Computed values

When LiNd<sub>2</sub>IrO<sub>6</sub> (space group #14) is calculated with r2SCAN meta-GGA, the net moment without 4f moments is 0.00 μB per formula unit.